Calculated properties

| crystal | space group | functional | atomic volume [Å3/atom] |
|---|---|---|---|
| AgInGa | Fmmm | DFT-r2SCAN | 20.4 |
| GaAlO3 | Pna21 | DFT-r2SCAN | 9.5 |